DFT results

Compound  Symmetry  Method  G [GPa]  Young modulus [GPa]
chalcopyrite ZnSiAs2  -  r2SCAN meta-GGA  49  121
Ca3CdZnAs2S2  R3m  r2SCAN+rVV10  38  94
CaY2HfTe6  C2/m  r2SCAN meta-GGA  15  36
Pb7LaGdTh7Cl48  P3  r2SCAN+rVV10  8  21
Zn5I2O12  Pn-3  r2SCAN meta-GGA  56  150
Ba6BiAl(BO3)6  R-3  r2SCAN+rVV10  40  104
Y6TiV5O24  I-4m2  r2SCAN+U  48  129
Sr3Au4Al4  I-43m  r2SCAN meta-GGA  17  47
ZnBe2Se3  Cc  r2SCAN meta-GGA  46  114
Al15VTe8S16  Pc  r2SCAN+rVV10  22  54
CaGa2Sb2  R-3m  r2SCAN meta-GGA  31  76
KNaGa2O(BO3)2  P-31c  r2SCAN meta-GGA  35.6  91.3
Sc2HfN3  P-3m1  r2SCAN meta-GGA  175  420
MgAl2V3O8  R-3m  r2SCAN meta-GGA  103  265
CdAs2O6  P-31m  r2SCAN+rVV10  72  188
Mg6TiO8  Cmcm  r2SCAN meta-GGA  111  268
MnFeSi  P-62m  r2SCAN meta-GGA  87  223
Sc2IrO6  P42/mnm  r2SCAN meta-GGA  77  205
Nb4N5  I4/m  r2SCAN meta-GGA  170  427
BaLaAg10  Pmmm  r2SCAN meta-GGA  22  59
CeThO4  P-3m1  r2SCAN meta-GGA  72  189
BaCu3  R3m  r2SCAN meta-GGA  11  29
MnVO4  C2/c  r2SCAN+U  50  122
CrO3  Ama2  r2SCAN+rVV10  10  26